Computed values

an O vacancy in amorphous InGaZnO4 of low density (4.75 g/cm³), 168-atom sample no. 8 by HSE06 + transition-state theory with r2SCAN prefactors (remark: a learned potential made the glass; not checked against measurements; corrected for the glass's own relaxation; a lower path may be missing) → log₁₀(D / cm² s⁻¹) at 100 °C for EF = E_CBM, including trapping at q = 0 -26.7, log₁₀(D / cm² s⁻¹) at 200 °C for EF = E_CBM, including trapping at q = 0 -21.4, log₁₀(D / cm² s⁻¹) at 300 °C for EF = E_CBM, including trapping at q = 0 -18.0, log₁₀(D / cm² s⁻¹) at 400 °C for EF = E_CBM, including trapping at q = 0 -15.6
interstitial H in a non-crystalline In-Ga-Zn mixed oxide (In:Ga:Zn = 10:1:1 by moles of metal), 177-atom model no. 7 by r2SCAN + transition-state theory (remark: a learned potential made the glass; the activation energy is too high, to judge by measurements) → log₁₀ Dq (cm² s⁻¹), q = +1, at 100 °C -17.4, log₁₀ Dq (cm² s⁻¹), q = +1, at 200 °C -13.9, log₁₀ Dq (cm² s⁻¹), q = +1, at 300 °C -11.6, log₁₀ Dq (cm² s⁻¹), q = +1, at 400 °C -10.0
an O vacancy in amorphous In-Zn oxide (In:Zn = 1:3), 153-atom sample no. 7 by HISS + transition-state theory with r2SCAN prefactors (remark: a learned potential made the glass; not checked against measurements; corrected for the glass's own relaxation) → log₁₀ Dq (cm² s⁻¹), q = +2, at 100 °C -20.9, log₁₀ Dq (cm² s⁻¹), q = +2, at 200 °C -16.7, log₁₀ Dq (cm² s⁻¹), q = +2, at 300 °C -14.0, log₁₀ Dq (cm² s⁻¹), q = +2, at 400 °C -12.1
interstitial H in amorphous In-Ga oxide (In:Ga = 1:2), 180-atom sample no. 5 by DD-PBE0 + transition-state theory with r2SCAN prefactors (remark: a learned potential made the glass; the activation energy is too high, to judge by measurements) → log₁₀ Dq (cm² s⁻¹), q = +1, at 100 °C -18.8, log₁₀ Dq (cm² s⁻¹), q = +1, at 200 °C -15.0, log₁₀ Dq (cm² s⁻¹), q = +1, at 300 °C -12.5, log₁₀ Dq (cm² s⁻¹), q = +1, at 400 °C -10.7
interstitial H in amorphous Ga-Zn oxide (Ga:Zn = 5:1), 174-atom sample no. 5 by HSE06 (relaxed in HSE06) + transition-state theory with r2SCAN prefactors (remark: a learned potential made the glass; the activation energy is too high, to judge by measurements) → log₁₀ Dq (cm² s⁻¹), q = +1, at 100 °C -17.3, log₁₀ Dq (cm² s⁻¹), q = +1, at 200 °C -14.1, log₁₀ Dq (cm² s⁻¹), q = +1, at 300 °C -12.0, log₁₀ Dq (cm² s⁻¹), q = +1, at 400 °C -10.5
interstitial H in a non-crystalline In-Ga-Zn mixed oxide (In:Ga:Zn = 2:1:2 by moles of metal), 161-atom model no. 3 by HSE06 (relaxed in HSE06) + transition-state theory with r2SCAN prefactors (remark: a learned potential made the glass; the activation energy is too high, to judge by measurements) → log₁₀ Dq (cm² s⁻¹), q = +1, at 100 °C -15.4, log₁₀ Dq (cm² s⁻¹), q = +1, at 200 °C -12.6, log₁₀ Dq (cm² s⁻¹), q = +1, at 300 °C -10.8, log₁₀ Dq (cm² s⁻¹), q = +1, at 400 °C -9.6
oxygen vacancy in 3:2:1 amorphous In-Ga-Zn oxide (In:Ga:Zn cation ratio), sample-averaged by HISS + transition-state theory with r2SCAN prefactors (remark: a learned potential made the glass; not checked against measurements) → log₁₀(D / cm² s⁻¹) at 100 °C for EF = E_CBM, including trapping at q = 0 -24.8, log₁₀(D / cm² s⁻¹) at 200 °C for EF = E_CBM, including trapping at q = 0 -19.7, log₁₀(D / cm² s⁻¹) at 300 °C for EF = E_CBM, including trapping at q = 0 -16.3, log₁₀(D / cm² s⁻¹) at 400 °C for EF = E_CBM, including trapping at q = 0 -14.0
oxygen vacancy in amorphous In–Ga–O (In:Ga = 1:5), 180-atom model no. 2 by HSE06 (relaxed in HSE06) + transition-state theory with r2SCAN prefactors (remark: a learned potential made the glass; not checked against measurements) → log₁₀ Dq (cm² s⁻¹), q = +2, at 100 °C -22.8, log₁₀ Dq (cm² s⁻¹), q = +2, at 200 °C -18.4, log₁₀ Dq (cm² s⁻¹), q = +2, at 300 °C -15.6, log₁₀ Dq (cm² s⁻¹), q = +2, at 400 °C -13.6
oxygen vacancy in 3:1:2 amorphous In-Ga-Zn oxide (In:Ga:Zn cation ratio), 168-atom model no. 4 by r2SCAN + transition-state theory (remark: a learned potential made the glass; not checked against measurements; corrected for the glass's own relaxation) → log₁₀ Dq (cm² s⁻¹), q = +2, at 100 °C -21.3, log₁₀ Dq (cm² s⁻¹), q = +2, at 200 °C -16.8, log₁₀ Dq (cm² s⁻¹), q = +2, at 300 °C -13.9, log₁₀ Dq (cm² s⁻¹), q = +2, at 400 °C -11.9
interstitial H in amorphous Ga-Zn oxide (Ga:Zn = 1:5), mean over samples by DD-PBE0 + transition-state theory with r2SCAN prefactors (remark: a learned potential made the glass; the activation energy is too high, to judge by measurements) → log₁₀(D / cm² s⁻¹) at 100 °C for EF = E_CBM, including trapping at q = -1 -19.6, log₁₀(D / cm² s⁻¹) at 200 °C for EF = E_CBM, including trapping at q = -1 -15.7, log₁₀(D / cm² s⁻¹) at 300 °C for EF = E_CBM, including trapping at q = -1 -13.1, log₁₀(D / cm² s⁻¹) at 400 °C for EF = E_CBM, including trapping at q = -1 -11.4
oxygen vacancy in 1:1:4 amorphous In-Ga-Zn oxide (In:Ga:Zn cation ratio), 156-atom model no. 6 by HSE06 (relaxed in HSE06) + transition-state theory with r2SCAN prefactors (remark: a learned potential made the glass; not checked against measurements; corrected for the glass's own relaxation) → log₁₀(D / cm² s⁻¹) at 100 °C for EF = E_CBM, including trapping at q = 0 -25.1, log₁₀(D / cm² s⁻¹) at 200 °C for EF = E_CBM, including trapping at q = 0 -20.1, log₁₀(D / cm² s⁻¹) at 300 °C for EF = E_CBM, including trapping at q = 0 -16.8, log₁₀(D / cm² s⁻¹) at 400 °C for EF = E_CBM, including trapping at q = 0 -14.6
interstitial H in a non-crystalline In-Ga-Zn mixed oxide (In:Ga:Zn = 1:2:1 by moles of metal), 171-atom model no. 7 by HSE06 (relaxed in HSE06) + transition-state theory with r2SCAN prefactors (remark: a learned potential made the glass; the activation energy is too high, to judge by measurements) → log₁₀ Dq (cm² s⁻¹), q = +1, at 100 °C -16.8, log₁₀ Dq (cm² s⁻¹), q = +1, at 200 °C -13.6, log₁₀ Dq (cm² s⁻¹), q = +1, at 300 °C -11.5, log₁₀ Dq (cm² s⁻¹), q = +1, at 400 °C -10.1
interstitial H in amorphous Ga-Zn oxide (Ga:Zn = 1:2), 156-atom sample no. 2 by DD-PBE0 + transition-state theory with r2SCAN prefactors (remark: a learned potential made the glass; the activation energy is too high, to judge by measurements) → log₁₀ Dq (cm² s⁻¹), q = +1, at 100 °C -22.2, log₁₀ Dq (cm² s⁻¹), q = +1, at 200 °C -18.0, log₁₀ Dq (cm² s⁻¹), q = +1, at 300 °C -15.2, log₁₀ Dq (cm² s⁻¹), q = +1, at 400 °C -13.3
hydrogen interstitial in a-Ga2O3, sample-averaged by DD-PBE0 + transition-state theory with r2SCAN prefactors (remark: a learned potential made the glass; the activation energy is too high, to judge by measurements) → log₁₀ Dq (cm² s⁻¹), q = +1, at 100 °C -19.7, log₁₀ Dq (cm² s⁻¹), q = +1, at 200 °C -15.8, log₁₀ Dq (cm² s⁻¹), q = +1, at 300 °C -13.3, log₁₀ Dq (cm² s⁻¹), q = +1, at 400 °C -11.5
interstitial H in a non-crystalline In-Ga-Zn mixed oxide (In:Ga:Zn = 1:3:2 by moles of metal), 168-atom model no. 5 by r2SCAN + transition-state theory (remark: a learned potential made the glass; the activation energy is too high, to judge by measurements) → log₁₀ Dq (cm² s⁻¹), q = +1, at 100 °C -20.5, log₁₀ Dq (cm² s⁻¹), q = +1, at 200 °C -16.4, log₁₀ Dq (cm² s⁻¹), q = +1, at 300 °C -13.8, log₁₀ Dq (cm² s⁻¹), q = +1, at 400 °C -12.0
oxygen vacancy in 1:3:6 amorphous In-Ga-Zn oxide (In:Ga:Zn cation ratio), 154-atom model no. 4 by HSE06 (relaxed in HSE06) + transition-state theory with r2SCAN prefactors (remark: a learned potential made the glass; not checked against measurements; corrected for the glass's own relaxation) → log₁₀ Dq (cm² s⁻¹), q = +2, at 100 °C -16.6, log₁₀ Dq (cm² s⁻¹), q = +2, at 200 °C -13.4, log₁₀ Dq (cm² s⁻¹), q = +2, at 300 °C -11.2, log₁₀ Dq (cm² s⁻¹), q = +2, at 400 °C -9.7